DFT results

Q: What does PBEsol give for a neutral B vacancy in Hf3BSe3 (P21/m) (28-atom cell, from the pure elements)?
A: The defect formation enthalpy ΔHf is 2.6 eV.

Q: What does HSE06 give for a neutral Nb vacancy (site 3 of 4) in Nb15Ti (Pm-3m) (Ti-rich limit, 32-atom supercell) (remark: doubtful: it includes the strain energy of another functional's geometry)?
A: The defect formation enthalpy ΔHf is 2.3 eV.

Task: estimate the HSE06 result for a neutral Ir vacancy in BIr2Zn2 (P4/mbm) (40-atom supercell, elemental reference states) (remark: doubtful: it includes the strain energy of another functional's geometry).
Answer: defect formation enthalpy ΔHf 1.6 eV

Task: estimate the r2SCAN+SOC result for a neutral Y vacancy (next to 3 Ge and 3 Se) in Y6Ge2Se3S (P-1) (36-atom cell, from the pure elements) (remark: doubtful: it includes the strain energy of another functional's geometry).
Answer: defect formation enthalpy ΔHf 3.8 eV

Task: estimate the r2SCAN result for a neutral Pd vacancy (site 2 of 4) in AuIn2Pd9 (P4/mmm) (24-atom supercell, elemental reference states).
Answer: defect formation enthalpy ΔHf 1.1 eV

Task: estimate the MACE-MPA-0 (machine-learned potential) result for a neutral Bi vacancy in BiCCaLa2 (P4/mmm) (30-atom supercell, elemental reference states).
Answer: defect formation enthalpy ΔHf 3.7 eV

Q: What does r2SCAN give for a neutral Sr vacancy (12-fold site) in Sn2Sr3Zn2 (Immm) (35-atom supercell, elemental reference states)?
A: The defect formation enthalpy ΔHf is 3.2 eV.

Q: What does r2SCAN-L give for neutral Si on the Sn site in Ge10SiSn (P3m1) (48-atom supercell, elemental reference states) (remark: doubtful: it includes the strain energy of another functional's geometry)?
A: The defect formation enthalpy ΔHf is -0.3 eV.

Q: What does r2SCAN give for a neutral Zr vacancy in Hf6NZr2 (Fm-3m) (36-atom supercell, elemental reference states) (remark: doubtful)?
A: The defect formation enthalpy ΔHf is 2.8 eV.

Task: estimate the LDA result for a neutral Nb vacancy (site 1 of 2) in K3Nb2O9Ta (Pm) (30-atom supercell, elemental reference states) (remark: doubtful: it includes the strain energy of another functional's geometry).
Answer: defect formation enthalpy ΔHf 18.0 eV

Q: What does HSE06 give for a neutral Al vacancy in MgLaCoAl2 (P4/mmm) (30-atom cell, from the pure elements) (remark: doubtful: it includes the strain energy of another functional's geometry)?
A: The defect formation enthalpy ΔHf is 3.1 eV.

Task: estimate the optB88-vdW result for a neutral In vacancy in In2Pd (I4/mcm) (In-rich limit, 24-atom supercell) (remark: doubtful: it includes the strain energy of another functional's geometry).
Answer: defect formation enthalpy ΔHf 0.9 eV

Q: What does r2SCAN give for a neutral Fe self-interstitial in Fe2Si2Th (I4/mmm) (25-atom supercell, elemental reference states)?
A: The defect formation enthalpy ΔHf is 2.8 eV.

Q: What does MACE-MPA-0 (machine-learned potential) give for neutral Au on the Ir site in Au2IrSc (P4/mmm) (32-atom supercell, elemental reference states)?
A: The defect formation enthalpy ΔHf is 0.2 eV.

Task: estimate the optB88-vdW result for a neutral Pt vacancy (7-fold site) in Ge5Nb4Pt5 (C2) (28-atom supercell, elemental reference states).
Answer: defect formation enthalpy ΔHf 2.5 eV

Q: What does PET-OMat-S (machine-learned potential) give for a neutral Ir vacancy in Ca2Ir3Si (R-3m) (24-atom supercell, elemental reference states)?
A: The defect formation enthalpy ΔHf is 1.1 eV.